Within HSE06, Ni₅PdAgBi (Amm2) (remark: doubtful: the cell isn't fully relaxed) is found to have a net moment of 0.51 μB per atom.
Within r2SCAN, Asᵢ⁰ in ordered Ca₄As₂.₅P₀.₅ (I4̄) (28-site supercell) is found to have a density of states within about 0.4 eV of the Fermi level of 0.232 states/eV per atom.
Within r2SCAN, a 2D form of Zn₂In₂S₅ is found to have a calculated gap between filled and empty levels of 0.000 eV.
MgPb4S2Se3 (R3m) was studied in PET-OMat-S (machine-learned potential), where its lowest optical phonon at the zone centre (negative if imaginary) equals 29.81 cm⁻¹.
The (1 1 0) surface plane of MgZn₂Te₃ (C222₁) (5.9 Å thick film) was studied in HSE06, where its calculated smallest direct gap equals 3.132 eV.
The (1 1 1) surface plane of La₂NiGa₆ (Fm3̄m) (5.1 Å thick film) was studied in r2SCAN, where its mean distance to the nearest neighbour equals 2.599 Å, its distance between the film's outermost nuclei equals 3.558 Å and its shortest distance between two atoms equals 2.417 Å.
Within r²SCAN+D3(BJ)-ATM, V_Zn⁰ (site 2 of 4) in ordered Mg₀.₁₂₅Zn₀.₈₇₅O (C2) (32-site supercell) is found to have a net spin moment of the cell of 1.998 μB and a largest spin moment on one atom of 0.348 μB.
The (112̄0) surface plane of KUF₆ (R3̄) (11.5 Å thick film) was studied in PET-OMat-S (machine-learned potential), where its surface energy equals 0.03 J/m².
The (1 1 0) surface plane of Sc₆As₂S (C2/m) (7.0 Å thick film) was studied in optPBE-vdW, where its calculated band gap equals 0.00 eV.
ZrNbFe3Co (R3m) was studied in PET-OMat-S (machine-learned potential) (remark: not the ground state), where its bulk modulus equals 141 GPa.
Within PBEsol, V_Ge⁰ in ordered Sn₀.₅Ge₀.₁₂₅Si₀.₃₇₅ (P1) (32-site supercell) is found to have a density of states within about 0.4 eV of the Fermi level of 0.206 states/eV per atom.
Within HSE06, Y_Sr in SrCaHgP₂ (Cmc2₁) (1 in every 6 substituted) is found to have a calculated widest gap near the Fermi level of 0.943 eV and a calculated gap between filled and empty levels of 0.000 eV.
The (1 0 0) surface plane of YAgS₂ (C2) (6.6 Å thick film) was studied in HISS, where its calculated smallest direct gap equals 3.564 eV.
V_Se⁰ (6-fold site) in Ca₆YSe₈ (Fm3̄m) (supercell size: 30 atoms, reference: pure elements) was studied in r²SCAN+D3(BJ)-ATM, where its defect formation energy equals 1.90 eV.
Ca_Sr (site 2 of 2) in Sr₅Cu₂O₈ (I4/mmm) (1 in every 15 substituted) was studied in HSE06, where its substitution energy equals -0.22 eV.
Within MACE-MPA-0 (machine-learned potential), Mn₄Fe₄PdPtNi₂ (Cm) is found to have a transverse speed of sound in a polycrystal of 2.706 km/s and an elastic Debye temperature of 384.6 K.
The (112̄0) surface plane of TaTi₂SiC₄ (P3m1) (4.9 Å thick film) was studied in HSE06, where its density of states within about 0.2 eV of the Fermi level equals 0.106 states/eV per atom.
Within GW (G0W0@PBE), ordered RbNa₀.₅Li₀.₅Te (P4̄m2) is found to have a calculated widest gap near the Fermi level of 3.322 eV and a calculated gap between filled and empty levels of 3.322 eV.
A (100)-oriented slab of Rh₃Sn₄ (~12 Å thick, outermost Rh replaced by Co) was studied in WC, where its density of states within about 0.2 eV of the Fermi level equals 0.737 states/eV per atom, its spin polarisation near the Fermi level equals -25.41 % and its largest spin moment on one atom equals 0.959 μB.
Within PET-MAD-S 1.6+D3(BJ) (machine-learned potential), ordered GaSe₀.₅S₀.₅ (Cm) is found to have a shear modulus (Hill average) of 20.31 GPa, a Young's modulus (Hill average) of 50.92 GPa, an energy of mixing from GaSe and GaS in the R3m structure of 5.777 meV/atom and a Poisson's ratio (Hill average) of 0.254.
Within EV93, the (0 0 1) surface plane of Cd₃O₂Cl₂ (P2₁/c) (6.0 Å thick film) is found to have an electron affinity of 4.09 eV.
Within vdW-DF, P_B in Sc₂TiRh₅B₂ (P4/mbm) (1 in every 8 substituted) (remark: doubtful: it includes the strain energy of another functional's geometry) is found to have a substitution energy of 0.05 eV.
Cu substituting for Ni (6-fold site) in MnNi5Se8 (I-4m2) (1 in 10) was studied in PBEsol+DMFT, where its largest lasting moment of a d shell in the paramagnet equals 2.128 μB and its largest instantaneous moment of a d shell equals 2.861 μB.
InB₂P₂As (P3m1) was studied in HSE06 (remark: doubtful: it includes the strain energy of another functional's geometry), where its energy of formation equals 0.07 eV per atom.